Calculated properties

PBEsol gives LaAg5 intermetallic [No. 216] a compression modulus of 96 GPa. PBEsol predicts that Pd5Ag2Se (palladium silver selenide) [No. 107] (constrained to the Pd5Ag2Te lattice) has a compression modulus of 124 GPa.